DFT-r2SCAN run on Pd4Pt4Cu (I4/mmm, No. 139) finished: nearest neighbours (Pt–Pt) = 2.69 Å, nearest neighbours (Pd–Cu) = 2.71 Å
DFT-r2SCAN run on Sr2ScPd3Sb4 (P-4m2) finished: states at the Fermi level = 0.49 per eV per atom
DFT-r2SCAN run on LaAuAl2 (Cmcm, No. 63) finished: resistivity times mean free path along worst axis = 33.6 ×10⁻¹⁶ Ω m²
DFT-r2SCAN run on ScNpO4 (Cmmm) finished: electron mass (along c) = 10 m_e
r2SCAN+U shifted to the HSE06 gap run on BaCo2Si2O7 (C2/c, No. 15) finished: onset of direct absorption at 1 per μm = 4.90 eV, calculated onset above band gap = 0.29 eV, onset of direct absorption at 10 per μm = 5.95 eV, direct absorption at 589 nm = 0.00 per μm, efficiency of an ideal solar cell 0.5 μm thick by direct absorption = 0.0 %
r2SCAN+rVV10 shifted to the HSE06 gap run on NaMnScTe3 (Cmcm) finished: calculated onset above band gap = 0.11 eV, onset of direct absorption at 10 per μm = 2.12 eV, direct absorption at 589 nm = 9.0 per μm, efficiency of an ideal solar cell 0.5 μm thick by direct absorption = 23.5 %
r2SCAN+rVV10 run on C14H18Cl2N2PdS2 (P21/c, No. 14) finished: electrons per atom (filled shells, C 2p) = 2.9, band centre from the valence band top (filled shells, C 2p) = -5.33 eV, electrons per atom (filled shells, S 3p) = 3.9, band centre from the valence band top (filled shells, S 3p) = -2.99 eV, electrons per atom (filled shells, Cl 3p) = 5.5, band centre from the valence band top (filled shells, Cl 3p) = -2.77 eV
DFT-r2SCAN run on ScPtSi3 (Cmmm, No. 65) finished: mean interband ε2 from 800 to 2500 nm = 28
DFT-r2SCAN run on MnPd4Pt2 (P1, No. 1) finished: calculated band gap with spin-orbit coupling = 0.00 eV
DFT-r2SCAN run on Rh2Pt5Cu2 (C2/m, No. 12) finished: magnetic moment = 0.00 μB per atom
DFT-r2SCAN run on SrSc2(SeO3)4 (P-1, No. 2) finished: elastic constant (C44) = 28.4 GPa, elastic constant (C55) = 23.2 GPa, elastic constant (C66) = 27.9 GPa, elastic constant (C14) = -4.0 GPa, elastic constant (C15) = -0.1 GPa, elastic constant (C16) = -1.3 GPa
r2SCAN+rVV10 shifted to the HSE06 gap run on NaAlTe2 (I-42d, No. 122) finished: refractive index at 589 nm (across c) = 2.57, refractive index at 589 nm (along c) = 2.49